Within r2SCAN, a (100)-oriented surface of Ti2Pd2In [P4/mbm] (3.7 Å thick layer) is found to have a work function φ of 3.94 eV.
A (001)-oriented surface of CoNi2Sn4 [C2/m] (10.0 Å thick layer) was studied in LDA, where its work function φ equals 4.34 eV.